Calculated properties

monoclinic ZrO2 (P21/c), Co on Zr's site, charge +2, spin 5/2, about C1 symmetry, nucleus: Zr with 7 O at 2.02 to 2.28 Å, 3.93 Å from the atom with the most spin by PBEsol on HSE06 geometries (remark: not checked against measurements; a lower, rearranged state exists; the ground state is unsure; another electronic state than HSE06's) -> quadrupole coupling eQVzz/h of ⁹¹Zr -43.7 MHz
interstitial boron near the interface of SiO$_2$ on Si$_3$N$_4$, 1.1 Å into the amorphous Si3N4 from interface 2, bonded to 1 N + 2 O at charge +3, bonded to 1 N + 1 O + 1 Si at charge -1 by HSE06 (remark: one site in one model; this method missed its lab check) -> isotropic Si-29 hyperfine coupling of the atom with the most spin (charge state 0) -41.6 MHz
hydroxylated α-Al$_2$O$_3$ (0001) with a bridging OH density of 15.3 nm⁻², reaction O-H* + BF3 → O-BF2* + HF (first ligand exchange), computational cell spanning 1.37 nm^2 by r2SCAN+rVV10 (remark: this method missed its lab check on barriers; a higher saddle may lie on the way) -> activation barrier (from the adsorbed state) 1.26 eV, transition-state energy (relative to the separated reactants) -0.30 eV, reverse barrier (from an intermediate) 0.95 eV, overall barrier (largest rise from any state to a later one, desorption included) 1.39 eV
bilayer of WSiGeN4 (N-Si-N-W-N-Ge-N from the bottom) on MoSi2N4 in AbBcBbA BcCaCcB stacking, stacking listed bottom to top, anions in uppercase, layers strained to a common in-plane lattice constant by optB86b-vdW (remark: not checked against measurements) -> interlayer spacing between the facing atomic planes 2.986 Å, electrostatic potential step (vacuum above minus below) -392.1 mV, interlayer shear mode of rigid layers 16.4 cm-1, interlayer breathing mode of rigid layers 29.6 cm-1
amorphous In-Zn mixed oxide with a molar In-to-Zn ratio of 1:2, O atom (bonded to 1 In and 3 Zn; 3.06 Å from the defect) at an O vacancy (charge +2; the missing O was bonded to 2 In and 2 Zn; nearest metals In at 2.4 Å, Zn at 2.5 Å, Zn at 2.7 Å, In at 2.8 Å and Zn at 2.9 Å) by HSE06 on r2SCAN geometries (remark: such values missed their lab check; a learned potential made the glass; includes a lasting rearrangement of the glass) -> quadrupole coupling C_Q of ¹⁷O -2.73 MHz
an O vacancy with added F near the interface of SiO2 on the polar faces of GaN, 1.2 Å into the amorphous SiO2 from interface 1, the Ga face, (0001), of GaN against SiO2 by TASK (remark: one site in one model; shallow levels aren't counted; includes a wider rearrangement of the stack) -> stable charge with the Fermi level at the VBM of GaN 1 e, stable charge with the Fermi level at the CBM of GaN -1 e
an N dangling bond (backed by three Ga) with added H near the interface of Si3N4 on the polar faces of GaN, 1.1 Å into the GaN from interface 2, the N face, (000-1), of GaN against Si3N4 by r²SCAN (remark: one site in one model; a lower structure may be missing; not checked against measurements) -> passivation reaction energy (negative if exothermic) exchanging atoms with H2 molecules (Fermi level at mid-gap of GaN) -2.18 eV
vanadium aluminum carbide (P6$_3$/mmc, No. 194), nitrogen trapped by the aluminum vacancy, 2 Al and 2 V around the N atom, energy to form the vacancy counted, N$_2$ gas as the N source, removed Al placed in a pure Al reservoir by r2SCAN+rVV10 on rescaled r2SCAN geometries (remark: not checked against measurements) -> solution energy (without zero-point energy) 1.98 eV, solution energy (with zero-point energy from r2SCAN) 2.00 eV
OH adsorbed on Rh(211) precovered with 1.7 (EtCp) per nm², 1.78 nm² cell by RPBE//rev-vdW-DF2 (remark: the same calculation in rev-vdW-DF2 missed its lab check on clean surfaces) -> formation energy (against H2O(g) and H2(g)) -0.18 eV
hexagonal La2O3 (P-3m1), N on O's site next to N on O's site, charge +1, spin 1/2, on the O site with 6 La at a mean 2.73 Å and the O site with 4 La at a mean 2.39 Å, about Cs symmetry, nucleus: La with 2 N at 2.34 to 2.70 Å and 5 O at 2.35 to 3.01 Å, 2.7 Å from the atom with the most spin, mean of 2 alike by r2SCAN on HSE06 geometries (remark: this charge is never the stable one) -> net spin on the atom (in its Voronoi cell) 0.008 electrons
cobalt (Fm$\bar{3}$m, No. 225), substrate-free layer, 1.1 nm thick, parallel to the (110) plane, 9-layer slab by PBEsol -> relaxed interlayer spacing (layers 1 and 2 from the top) 1.063 Å, relaxed interlayer spacing (layers 2 and 3 from the top) 1.270 Å, relaxed interlayer spacing (layers 3 and 4 from the top) 1.219 Å
the reaction MoCp2* → Mo(Cp)* + (Cp)* on Si-terminated hexagonal MoSi2(10-11) by harmonic transition-state theory on RPBE//rev-vdW-DF2 (remark: the surface itself rearranges) -> log10 of the forward rate constant in s⁻¹ (200 °C) 6.5, log10 of the forward rate constant in s⁻¹ (300 °C) 7.8, log10 of the forward rate constant in s⁻¹ (400 °C) 8.8
planar-constrained hexagonal h-GaN with 16.7% of the cations replaced by Ca and 16.7% by Zr, on a wurtzite-phase (0001) template at +2% epitaxial strain, single quasirandom Ga$_{32}$Ca$_8$Zr$_8$N$_{48}$ supercell by PBEsol (remark: the same calculation in HSE06 missed its lab check) -> computed band gap (counting any defect levels) 1.25 eV
Cu (Fm-3m), adsorbed atomic Br on the (111) surface, unreconstructed, with the B step (close-packed, with a triangular microfacet), on the vicinal (332) surface with terraces 11.7 Å wide, one Br per 7.6 Å of step, with Br in the terrace's middle, bonded to 1 Cu of the terrace by PBEsol -> height above the unrelaxed terrace 2.25 Å, shortest Br-Cu distance 2.30 Å
wurtzite AlN with Ca on 16.7% of the cation sites and Ti on 16.7% of the cation sites, (0001) film at 0% biaxial strain, one quasi-random Al32Ca8Ti8N48 cell, uniform polarization reversal through the layered hexagonal structure by r2SCAN+rVV10 (remark: not checked against measurements) -> switching barrier 334.7 meV per formula unit, energy of the reversed state relative to the start, with the dopants left in place -5.3 meV per formula unit, spontaneous polarization (half the charge switched along c) 118.8 μC/cm²
amorphous Ga-Zn oxide (Ga:Zn = 1:1), Zn atom (bonded to 3 O; to 4 O without the defect; 2.53 Å from the defect) at an O vacancy (charge 0; the missing O was bonded to 2 Ga and 1 Zn; nearest metals Ga at 1.5 Å, Ga at 1.7 Å, Zn at 2.5 Å, Ga at 3.5 Å and Ga at 3.8 Å) by HSE06 on r2SCAN geometries (remark: such values missed their lab check; a learned potential made the glass) -> quadrupole coupling C_Q of ⁶⁷Zn 45.7 MHz
lone phosphorus adatom on the bare ($\bar{1}$11) facet of monoclinic-phase HfO$_2$ by transition-state theory on HSE06//r2SCAN+rVV10 with r2SCAN+rVV10's prefactor (remark: the same calculation in r2SCAN+rVV10 missed its lab check on barriers) -> rate per path of hopping in the second easiest direction (25 °C) 2.4e-17 s⁻¹, rate per path of hopping in the second easiest direction (100 °C) 1.8e-11 s⁻¹, rate per path of hopping in the second easiest direction (250 °C) 8.9e-05 s⁻¹, rate per path of hopping in the second easiest direction (400 °C) 0.46 s⁻¹
Ni (Fm-3m), free-standing 0.46 nm diameter [110] nanowire, 4 atoms per repeat by PBEsol (remark: not checked against measurements) -> excess energy over the bulk crystal (0 K) 1.527 eV/atom, excess energy per nominal surface area (0 K) 2.74 J/m²
α-quartz silicon dioxide (P3$_2$21, No. 154), Li$_\text{i}$-C$_\text{O}$ associate, charge 0, spin 1/2, about C1 symmetry, nucleus: O with 2 Si at 1.61 to 1.62 Å, 2.8 Å from the atom with the most spin by HSE06 -> principal ¹⁷O hyperfine value (smallest in size) 1.26 MHz, principal ¹⁷O hyperfine value (middle in size) 1.31 MHz, principal ¹⁷O hyperfine value (largest in size) -13.4 MHz, core-polarization part of the isotropic ¹⁷O hyperfine coupling 3.83 MHz
amorphous In-Ga-Zn oxide (In:Ga:Zn = 1:4:1), O atom (bonded to 1 In and 2 Ga; 3.15 Å from the defect) at interstitial H (charge +1; as a hydroxyl; nearest metals Zn at 2.4 Å, Ga at 2.6 Å, In at 2.7 Å, Ga at 2.9 Å and Ga at 3.3 Å) by r²SCAN (remark: such values missed their lab check; a learned potential made the glass) -> quadrupole coupling C_Q of ¹⁷O 5.20 MHz, field-gradient asymmetry η 0.83
zinc-blende ZnS, Cl$_\text{S}$-Ag$_\text{Zn}$ associate, minimum-energy configuration at every charge state by HSE06 (remark: not checked against measurements) -> relaxation volume (charge +1, Fermi level at the valence band top) 14.2 Å³, relaxation volume (charge +1, Fermi level at the conduction band bottom) 24.3 Å³, slope of the formation energy with tensile biaxial strain in the (001) plane (charge +1, Fermi level at the valence band top, minimum over orientations) -90 meV/%, slope of the formation energy with tensile biaxial strain in the (001) plane (charge +1, Fermi level at the valence band top, maximum over orientations) -37 meV/%, slope of the formation energy with tensile strain under uniaxial stress along [110] (charge +1, Fermi level at the valence band top, minimum over orientations) -61 meV/%, slope of the formation energy with tensile strain under uniaxial stress along [110] (charge +1, Fermi level at the valence band top, maximum over orientations) -4 meV/%
Sn segregated to the Σ3 (111)[1$\bar{1}$0] symmetric tilt GB in body-centred cubic W, taking the place of tungsten atoms, 2.87 solute atoms per square nanometre by LAK + Landauer transport (remark: the same calculation in r2SCAN missed its lab check on pure metals' clean boundaries; may not be converged) -> specific resistance added to the clean boundary's 0.28 fΩ m², specific resistance 1.95 fΩ m², mean electron reflection probability 59.0 %, Landauer conductance per area 0.3022 ×10¹⁵ S/m²
C (Fd-3m), Ni on C's site, charge -2, spin 1, about C3v symmetry, nucleus: C with 4 C at 1.53 to 1.55 Å, 3.92 Å from the atom with the most spin, mean of 6 alike by r2SCAN on HSE06 geometries -> net spin on the atom (in its Voronoi cell) 0.022 electrons
dissociation SiH$_3$CH$_3$* → SiH$_2$CH$_3$* + H* on the mixed Ni/Si-terminated NiSi(111) surface precovered with 1.9 dmap per nm², 1.54 nm² cell, dmap: 1-dimethylamino-2-propoxide by rev-vdW-DF2 (remark: this method missed its lab check on clean surfaces' barriers; the layer has a lower arrangement that the search missed; the saddle has no imaginary mode on a rigid slab; the barrier may be too low, as DFT didn't follow the whole path; any barrier to entering the layer is left out; the top lies below the separated reactants or products) -> energy of the transition state relative to the gas-phase reactant -0.32 eV